- a free-standing (110) film of 8 cation layers cut from monoclinic (P21/c) Hf0.5Zr0.5O2, Hf and Zr in alternate planes, with 3 HCl taken up on each face per 38 Å² cell: r2SCAN+rVV10 (remark: not checked against measurements; sensitive to the arrangement of H; the k-mesh can miss a band edge) IE (higher-E_vac face) 8.15 eV, ionisation energy on the lower-vacuum-level side 8.02 eV, EA (higher-vacuum-level surface) 4.38 eV, electron affinity of the surface with the lower vacuum level 4.24 eV, computed electronic band gap (counting any surface states) 3.78 eV